{"compound": "amorphous In-Ga-Zn oxide (In:Ga:Zn = 3:1:1)", "system": "O atom (neighbours Ga at 1.98 Å (which has 4 O), In at 2.05 Å (4 O), In at 2.06 Å (5 O), Zn at 2.11 Å (4 O); 1.87 Å from the defect) at an O vacancy (charge +2; the missing O was bonded to 3 In and 1 Zn; nearest metals Zn at 2.1 Å, In at 2.3 Å, In at 2.4 Å, In at 2.6 Å and Ga at 3.8 Å)", "method": "r2SCAN", "remark": "such values missed their lab check; a learned potential made the glass", "NQCC C_Q for ¹⁷O [MHz]": -2.15, "EFG asymmetry parameter η": 0.53}
{"compound": "amorphous Ga-Zn-O with Ga:Zn = 5:1", "system": "O atom (bonded to 2 Ga and 1 Zn at 1.88 to 2.01 Å), pristine, quenched model 3", "method": "HSE06 on r²SCAN geometries", "remark": "such values missed their lab check; a learned potential made the glass; the sign means little, as η is near 1", "NQCC C_Q for ¹⁷O [MHz]": -3.27}
{"compound": "amorphous In-Ga oxide (In:Ga = 1:5)", "system": "O atom (bonded to 1 In and 2 Ga; 2.78 Å from the defect) at an O vacancy (charge +2; the missing O was bonded to 3 Ga; nearest metals Ga at 1.4 Å, Ga at 2.2 Å, Ga at 2.4 Å, Ga at 3.4 Å and Ga at 3.5 Å)", "method": "HSE06 on r²SCAN geometries", "remark": "such values missed their lab check; a learned potential made the glass; the structure isn't a minimum in HSE06; includes a lasting rearrangement of the glass", "NQCC C_Q for ¹⁷O [MHz]": -5.52}
{"compound": "InGaZnO4 (amorphous)", "system": "O atom (bonded to 2 In and 1 Zn; 2.95 Å from the defect) at an O vacancy with one H 2.3 Å away (charge +1; as H on metal; the missing O was bonded to 1 In, 1 Ga and 2 Zn; the metals nearest to the vacant site are Ga at 2.0 Å, Zn at 2.2 Å, Zn at 2.4 Å, In at 3.0 Å and Ga at 3.1 Å)", "method": "HSE06 on r²SCAN geometries", "remark": "such values missed their lab check; a learned potential made the glass", "NQCC C_Q for ¹⁷O [MHz]": 5.53}